Compound  Case  Method  Remark  Result
hydroxylated α-cristobalite SiO2(101) (single silanols, 4.9 OH/nm²)  surface O atom (bonded to H and Si, and to Ru of the adsorbate; 0.1 Å above the adsorbate-free surface's top heavy atom) beside the adsorbed product of the step O-Ru(EtCp)* + H2O + H2O → O-Ru(OH)* + EtCpH + H2O (earlier: Ru(EtCp)(dmpd) binds at O-H and loses dmpd as Hdmpd; dmpd = 2,4-dimethylpentadienyl), coverage = 0.61/nm2  HSE06 ΔSCF on r2SCAN+rVV10 geometries  its lab check passed, but had no case like this; the product may have lower forms  E_B(O 1s) (adsorbate-free surface E_vac = 0, calibrated to one experimental line) 539.24 eV; oxygen 1s core-electron binding energy shift (ΔCEBE) from the same level in the substrate 1.29 eV
amorphous HfO2 with 6.7 OH per nm²  surface O atom (bonded to 3 Hf, and to Si of the adsorbate; 3.5 Å below the adsorbate-free surface's top heavy atom) beside intact adsorbed SiH3Cl, coverage 0.84 per nm²  HSE06 ΔSCF on r2SCAN+rVV10 geometries  its lab check passed, but had no case like this; one small patch, and a learned potential made the glass; at best metastable, as a reacted form is lower  E_B(O 1s) (adsorbate-free surface E_vac = 0, calibrated to one experimental line) 535.28 eV; oxygen 1s core-electron binding energy shift (ΔCEBE) from the same level in the substrate 0.93 eV
bare wurtzite ZnO(10-10)  O atom (bonded to Mo, and to Zn of the surface) of intact adsorbed MoO2Cl2, coverage 0.75 per nm²  HSE06 ΔSCF on r2SCAN+rVV10 geometries  its lab check passed, but had no case like this; partly dissociated, with a bond stretched by over 18%; at best metastable, as a reacted form is lower; less sure, as electrons probably drifted into a level that the hole pulls down  E_B(O 1s) (adsorbate-free surface E_vac = 0, calibrated to one experimental line) 536.48 eV; oxygen 1s core-electron binding energy shift (ΔCEBE) from the same level in the substrate 1.11 eV
Mo(110)/m-HfO2(010)/Mo(110) stack with 5.6 extra O atoms per nm²  O atom (bonded to 1 Al at 2.06 Å and 3 Hf at 2.08 to 2.23 Å; bonded to the added Al; 4.4 Å into the monoclinic HfO2(010) from the electrode's outer plane) at Al on Hf's site (3.3 Å into the monoclinic HfO2(010) from the electrode's outer plane) in a stack  r2SCAN ΔSCF  atoms' shifts narrowly missed their lab check; one small model of the interface; atoms move off their sites; the oxide's binding energies are probably too high  Fermi-level-referenced O 1s binding energy (calibrated with one measured line) 531.18 eV
hydroxylated β-Ga2O3(010) (5.8 terminal OH/nm², 5.8 bridging OH/nm²)  O atom (in C2H5O; bonded to C, and to Ga of the surface; accepting an H bond from O) of the adsorbed product of the step OH* + EtOH → OEt* + H2O, coverage = 0.73/nm2  r2SCAN ΔSCF on r2SCAN+rVV10 geometries  its lab check passed, but had no case like this; the product may have lower forms  E_B(O 1s) (adsorbate-free surface E_vac = 0, calibrated to one experimental line) 536.06 eV; oxygen 1s core-electron binding energy shift (ΔCEBE) from the same level in the substrate 0.32 eV; O 1s BE shift from the substrate line (initial-state part only) -0.28 eV; final-state component of the O 1s CLS (referenced to the substrate line) 0.60 eV
hydroxylated (001) face of monoclinic-phase ZrO2 bearing 7.5 bridging OH groups per square nanometer  surface O atom (bonded to 2 Zr, and to Zr of the adsorbate; 0.6 Å below the adsorbate-free surface's top heavy atom; one of 2 alike) beside the adsorbed product of the step O-H* + ZrCp(NMe2)3 → O-Zr(C5H5)(NMe2)2* + HNMe2, coverage = 0.93/nm2  r2SCAN ΔSCF on r2SCAN+rVV10 geometries  its lab check passed, but had no case like this; the product may have lower forms  E_B(O 1s) (adsorbate-free surface E_vac = 0, calibrated to one experimental line) 534.61 eV; oxygen 1s core-electron binding energy shift (ΔCEBE) from the same level in the substrate -0.42 eV; O 1s BE shift from the substrate line (initial-state part only) -0.43 eV; final-state component of the O 1s CLS (referenced to the substrate line) 0.01 eV
a-InGaZnO4 (6.9 OH/nm²)  surface O atom (bonded to Ga and In; 1.2 Å below the adsorbate-free surface's top heavy atom) beside the adsorbed product of the step O-H* + O-AlMe(OiPr)* → (O)2Al(OiPr)* + CH4 (earlier: AlMe2(OiPr) monomer binds at O-H and loses Me as CH4), coverage = 0.86/nm2  HSE06 ΔSCF on r2SCAN+rVV10 geometries  its lab check passed, but had no case like this; one small patch, and a learned potential made the glass; the surface is metastable, as it has a lower form; the product may have lower forms  E_B(O 1s) (adsorbate-free surface E_vac = 0, calibrated to one experimental line) 533.91 eV; oxygen 1s core-electron binding energy shift (ΔCEBE) from the same level in the substrate -0.63 eV
hydroxylated α-Al2O3(0001) surface with 15.3 bridging OH groups per nm²  O atom (in C4H10AlO4; bonded to H and O; accepting an H bond from O, donating an H bond to O) of the adsorbed product of the step O-AlMe(OiPr)* + O3 → O-AlMe(OCMe2-OOOH)* (earlier: AlMe2(OiPr) monomer binds at O-H and loses Me as CH4), coverage = 0.73/nm2  HSE06 ΔSCF on r2SCAN+rVV10 geometries  its lab check passed, but had no case like this; the product may have lower forms; less sure, as electrons probably drifted into a level that the hole pulls down  E_B(O 1s) (adsorbate-free surface E_vac = 0, calibrated to one experimental line) 537.60 eV; oxygen 1s core-electron binding energy shift (ΔCEBE) from the same level in the substrate 3.45 eV
pristine β-Si3N4(10-10)  O atom (bonded to C, and to Si of the surface) of intact adsorbed acetic acid, coverage = 0.76/nm2  r2SCAN ΔSCF on r2SCAN+rVV10 geometries  its lab check passed, but had no case like this; at best metastable, as a reacted form is lower; a bond of the surface opens  E_B(O 1s) (adsorbate-free surface E_vac = 0, calibrated to one experimental line) 536.88 eV
bare Mo(110)  O atom (bonded to C and Ru) of intact adsorbed Ru(acac)3, coverage 0.65 per nm²  RPBE ΔSCF on r2SCAN+rVV10 geometries  its lab check passed, but had no case like this; partly dissociated, with a bond stretched by over 18%; at best metastable, as a reacted form is lower; a charge-transfer final state, so the main line may lie higher  O 1s BE (vs. E_F, one-point calibration to experiment) 531.40 eV
dimer-reconstructed Si0.5Ge0.5(100) bearing OH on Si and H on Ge in all dimers, in an alternating left-right pattern along the row  surface O atom (bonded to Si, and to Hf of the adsorbate; level with the adsorbate-free surface's top heavy atom) beside reacted Hf(NMe2)4 (turned into C8H25HfN4 (with H from the slab, on O)), coverage = 0.82/nm2  r2SCAN ΔSCF on r2SCAN+rVV10 geometries  its lab check passed, but had no case like this; one random arrangement of the alloy; other products may be lower  E_B(O 1s) (adsorbate-free surface E_vac = 0, calibrated to one experimental line) 534.82 eV
surface-hydroxylated anatase TiO2(001) (4.7 OH_t/nm²)  O atom (in C6H15O3Ti; bonded to C and Ti; one of 2 alike) of the adsorbed product of the step O-H* + Ti(OEt)4 → O-Ti(OEt)3* + EtOH, coverage = 0.78/nm2  HSE06 ΔSCF on r2SCAN+rVV10 geometries  its lab check passed, but had no case like this; the real surface's full reconstruction is left out; the product may have lower forms  E_B(O 1s) (adsorbate-free surface E_vac = 0, calibrated to one experimental line) 536.76 eV; oxygen 1s core-electron binding energy shift (ΔCEBE) from the same level in the substrate 1.01 eV